Simulation summary

Crystal  Symmetry  System  Method  Distance from the Cu atom to its nearest neighbour, P (charge +1) [Å]
ordered InAs₀.₂₅P₀.₇₅  P-43m  Cu interstitial (Cuᵢ), ordered alloy  DD-RSH-CAM  2.46